Calculated properties

bare CoSi2(111), ending in a Si-Co-Si trilayer, surface Si atom (bonded to 3 Co and 2 Si, and to F of the adsorbate; 0.2 Å below the adsorbate-free surface's top heavy atom) beside reacted SF4 (split into FS (on Co and Si) and 3 × F (on Si)), coverage 0.91 per nm² | r2SCAN+rVV10 (remark: other products may be lower) | shortest bond length Si-Co 2.32 Å | longest bond length Si-Co 2.41 Å | bond length Si-Si 2.49 Å | bond length Si-F (to the adsorbate) 1.60 Å